Simulation summary

| Compound | Symmetry | Method | Calculated smallest direct gap [eV] | ρ [g/cm3] | Energy above the convex hull of competing phases [meV atom⁻¹] |
|---|---|---|---|---|---|
| cubic Sr$_{2}$Li$_{2}$O$_{3}$ | I2$_{1}$3 | HSE06 | 3.80 | 3.58 | 147 |